tetragonal NiPtFe₂ (I4/mmm), Al_{Fe}, 1 out of 16 by PBEsol+DMFT -> largest screened d-shell local moment in the paramagnetic phase 2.405 μ_B, highest instantaneous on-site magnetic moment of the d electrons 2.696 μ_B